With GGA-PBEsol, we obtain for rhombohedral tantalum niobium carbide Ta2Nb2C3 (R3m, No. 160) (remark: without LO-TO splitting) a highest zone-center phonon frequency of 698 cm-1. Calculations on a neutral Ga interstitial in Sc2InGaO6 (R3) (40-atom cell, from the pure elements) with MACE-MPA-0+D3(BJ) (machine-learned potential) yield a formation energy of 3.4 eV. With GGA-PBEsol, we obtain for a neutral Co monovacancy (V_Co) in orthorhombic Y-Mn-Co compound YMnCo (Imma, No. 74) (36 atoms/cell) a mean outward shift of the defect site's first shell of neighbours of 0.038 Å and a largest shift of a host atom of 0.107 Å. With MACE-MPA-0 (machine-learned potential), we obtain for a (0001)-oriented surface of rhombohedral scandium oxide (Sc2O3) (R-3c, No. 167) (9.4 Å thick) a surface energy of 1.3 J/m2. Calculations on orthorhombic ordered CdZnSn0.5Ge0.5O4 (Pmm2, No. 25) with HSE (remark: doubtful: it includes the strain energy of another functional's geometry) yield an energy of mixing from CdZnSnO4 and CdZnGeO4 in the Pmma structure of 8.159 meV/atom. Calculations on P substituting for O (next to 2 Ti) in Ba3ZrTi2O9 (Amm2) (11.1% P) with GGA-PBE (remark: doubtful: the moment doesn't fit the electron count, so bands are partly filled on this k-mesh) yield a net spin moment of the cell of 0.714 μB and a largest spin moment on one atom of 0.341 μB. Calculations on a neutral O monovacancy (V_O) in cubic barium titanium tin oxide Ba2TiSnO6 (Fm-3m, No. 225) (30 atoms/cell) with GGA-PBEsol yield a mean outward shift of the defect site's first shell of neighbours of 0.011 Å and a largest shift of a host atom of 0.247 Å. With DFT-LDA, we obtain for loellingite iron diarsenide(010) (14.7 Å thick) (remark: doubtful) a mean distance to the nearest neighbour of 2.293 Å, a distance between the film's outermost nuclei of 13.52 Å and a shortest distance between two atoms of 2.209 Å. Calculations on Ga substituting for Ge (site 1 of 3) in Ge3Si5 (Pmm2) (1 in 12) with GGA-PBEsol (remark: doubtful) yield a substitution energy of 0.5 eV. Calculations on the (110) surface of RuFe2Ni (P4/mmm) (6.3 Å film) with GGA-PBE yield a work function of 4.9 eV. Calculations on B2 AuY(110) (7.6 Å thick) with revPBE yield a density of states within about 0.2 eV of the Fermi level of 0.842 states/eV per atom. With SevenNet-0 (machine-learned potential), we obtain for SnSi2Ge3 (Imm2) an elastic Debye temperature of 236.5 K. Calculations on the (100) surface of LiLaTiO4 (P4/nmm) (3.8 Å film) with PBEsol+U (remark: doubtful: it includes the strain energy of another functional's geometry) yield a surface energy of 0.9 J/m2. With r²SCAN, we obtain for Zn6P3IBr2 (P31m) a mean electron effective mass of 0.24 m_e. Calculations on trigonal strontium lead fluoride SrPb2F6 (P-3m1, No. 164) with HSE06@PBE yield a computed band gap of 6.0 eV. In the lab, WN (phase not stated) shows a work function of 5 eV (capacitor top electrode material). Calculations on a (10-10)-oriented surface of hexagonal tungsten mononitride (WN) (P63/mmc, No. 194) (7.3 Å thick) with GGA-PBEsol yield a work function of 4.8 eV. With DFT-LDA, we obtain for rhombohedral Zn2AsBr(11-20) (R3m, No. 160) (6.1 Å thick) a surface energy of 0.4 J/m2. With GGA-PBE, we obtain for CaBe2CS (P3m1) (remark: without LO-TO splitting) a highest zone-center phonon frequency of 840 cm-1. Calculations on the (100) surface of WGe2 (I4/mmm) (8.4 Å film) with GGA-PBEsol yield a computed band gap of 0.0 eV. Calculations on the (10-10) surface of wurtzite AlP (P63mc) (6.7 Å film) with r²SCAN+rVV10 yield a surface energy of 1.0 J/m2. Calculations on monoclinic WMo2Ta2HfC6 (Pm, No. 6) with GGA-PBEsol yield a formation energy of -0.4 eV/atom. As measured, NiSi2 (Fm-3m) has a work function of 5.03 eV. With DFT-LDA, we obtain for fluorite-type nickel disilicide(111) (15.7 Å thick) a work function of 4.8 eV. With GGA-PBE, we obtain for trigonal In6As2PSb3 (P31m, No. 157) a density of 5.272 g/cm³, a mean distance to the nearest neighbour of 2.693 Å, a lattice constant a of 7.787 Å, a lattice constant c of 7.406 Å, a mean distance from P to its 4 nearest neighbours of 2.638 Å and a mean distance from As to its 4 nearest neighbours of 2.732 Å. Measurements on undoped Ta2O5 (phase not stated) find a band gap of 4.2 eV (300 K). With GGA-PBE, we obtain for W on the Ta site (W_Ta) in orthorhombic tantalum pentoxide (Ta2O5) (Cmmm, No. 65) (1 in every 8 substituted) a computed widest gap near the Fermi level of 1.928 eV and a computed gap between filled and empty levels of 0.000 eV. Calculations on a 2D slab of orthorhombic ordered Zr0.75Ti0.25Se2 (Pmm2, No. 25) (thickness 1 layer) with DFT-LDA (remark: doubtful: it includes the strain energy of another functional's geometry) yield a formation energy of -1.1 eV/atom. Calculations on a neutral Ru-on-P antisite in LaRu4P12 (Im-3) (34-atom cell, from the pure elements) with PET-OMAD-S (machine-learned potential) yield a formation energy of 2.8 eV. Calculations on rhombohedral Ba2HF3 (R3m, No. 160) with GGA-PBEsol yield an elastic constant C33 of 86.65 GPa, an elastic constant C44 of 23.79 GPa, a Poisson's ratio (Hill average) of 0.299, a longitudinal speed of sound in a polycrystal of 4.271 km/s, a transverse speed of sound in a polycrystal of 2.288 km/s and an elastic Debye temperature of 282.0 K. Experimentally, SnSe2 (P-3m1) has an electron affinity of 5.18 eV (n-type). Calculations on a 2D slab of CdI2-type tin diselenide (number of layers: 2) with PBE+D3(BJ) yield an electron affinity of 5.3 eV. Calculations on As on the Se site (As_Se) (next to 3 Nb) in hexagonal niobium molybdenum selenide NbMoSe4 (P-6m2, No. 187) (As doping level: 25%) with PBE+D3(BJ) yield a density of states within about 0.4 eV of the Fermi level of 0.558 states/eV per atom. Calculations on the (10-10) surface of Ta2NbC3 (P-3m1) (5.4 Å film) with GGA-PBEsol yield a work function of 4.3 eV. In experiments on bulk CdS (P63mc), the band gap is 2.42 eV (bulk). Calculations on wurtzite cadmium sulfide(10-10) (P63mc, No. 186) (7.3 Å thick) with PBE0@PBE yield a computed band gap of 3.2 eV. With GGA-PBE, we obtain for Pd substituting for Ni (site 2 of 5) in Pt3Ni5Si8 (Pm) (20% Pd) a lattice constant a of 5.402 Å, a lattice constant b of 3.481 Å, a lattice constant c of 11.75 Å, a mean distance from the doped site to its 10 nearest neighbours of 2.647 Å and a change in volume per atom of 2.606 %.